First-principles data

Formula & Case & Functional & Remark & Result \\
\hline
model Ru native oxide: disordered RuO$_2$ overlayer on Ru(0001), 3.8 OH per nm² & reaction Hf(MeCp)2Me2 → Hf(MeCp)2Me* + Me* (Hf(MeCp)2Me2 = dimethylbis(methylcyclopentadienyl)hafnium), surface cell area 1.57 nm², p = 10 Pa & transition-state theory on optB88-vdW//r²SCAN+rVV10 & r2SCAN+rVV10 missed its lab check on sticking probabilities; its electronic state is in doubt; no saddle was found; one patch of a glass that a learned potential made & log10 of the site-normalised forward rate (s⁻¹) at 250 °C, reverse step neglected 4.1 \\
clean TiN(100) & reaction [C4H7O2]* + MoO2Cl2 → Cl* + [C4H7O2]MoO2Cl* at a full inhibitor layer of butanoic acid (bound by nPrCOOH → C4H7O2* + ½ H2; 5.6 per nm²), less one molecule per cell,, surface cell area 1.78 nm², p = 10 Pa & transition-state theory on optB88-vdW//r²SCAN+rVV10 & not checked against measurements; from a constrained structure, not a true saddle; no saddle was found; the adsorbed precursor is ionized, so this holds only at about one per cell; with estimated vibrations & log10 of the site-normalised forward rate (s⁻¹) at 400 °C, reverse step neglected 3.9 \\
bare amorphous HfO2 & reaction Hf(MeCp)2Me(OMe) → Hf(MeCp)2(OMe)* + Me* (Hf(MeCp)2Me(OMe) = methoxo(methyl)bis(methylcyclopentadienyl)hafnium), 1.19 nm² cell, gas at 10 Pa & transition-state theory on optB88-vdW//r²SCAN+rVV10 & r2SCAN+rVV10 missed its lab check on sticking probabilities; crowded by its periodic images; no saddle was found; one patch of a glass that a learned potential made; the adsorbed molecule has a nearly broken bond & log10 of the site-normalised forward rate (s⁻¹) at 250 °C, reverse step neglected 4.1 \\
amorphous SiO$_2$ (4.1 OH per nm²) after chemisorption of (ethylcyclopentadienyl)(pyrrolyl)ruthenium as O-Ru(EtCp)* at O-H* sites with release of pyrrole & reaction Ru(EtCp)* + H2 → RuH(EtCp)* + H* (with that H on an atom that held the fragment), surface cell area 1.45 nm², p = 10 Pa & transition-state theory on r²SCAN+rVV10 & not checked against measurements; no saddle was found; one patch of a glass that a learned potential made; the precursor's own reaction is doubtful; the slab has a lower form & log10 of the site-normalised forward rate (s⁻¹) at 250 °C, reverse step neglected -2.9 \\